Within optPBE-vdW, RuCo2CuAl4 (space group R-3m) is found to have a density of states within about 0.4 eV of the Fermi energy of 0.571 states/eV per atom. A neutral vacancy on the As sublattice (next to 1 Al and 3 Ga) in Ga2AlNAs2 (space group Cm) (36-atom cell) was studied in HSE06, where its density of states within about 0.4 eV of the Fermi energy equals 0.077 states/eV per atom. Within GFN1-xTB (tight binding), a neutral vacancy on the S sublattice (site 5 of 5) in Ti3S5Te (space group P3m1) (36-atom cell) is found to have a density of states within about 0.4 eV of the Fermi energy of 1.730 states/eV per atom. Within r2SCAN+rVV10, a neutral vacancy on the Mg sublattice in MgScPd6 (space group P4/mmm) (32-atom cell) is found to have a density of states within about 0.4 eV of the Fermi energy of 0.812 states/eV per atom. A Se atom occupying a Br lattice site in HfTiBr6 (space group P-31m) (5.56% Se) was studied in r2SCAN+D3(BJ) (remark: doubtful), where its density of states within about 0.4 eV of the Fermi energy equals 0.255 states/eV per atom and its near-EF spin polarization equals 44.00 %. Within LDA, Pd3Se4 (space group I41/amd) is found to have a density of states within about 0.4 eV of the Fermi energy of 0.529 states/eV per atom. Zr3InC (space group Cmcm) was studied in r2SCAN+SOC, where its density of states within about 0.4 eV of the Fermi energy equals 0.599 states/eV per atom. Within PBEsol, an Au atom occupying a Rh lattice site (5-fold site) in La2Rh3ZnSi4 (space group P-4m2) (1 in 12) is found to have a density of states within about 0.4 eV of the Fermi energy of 0.572 states/eV per atom.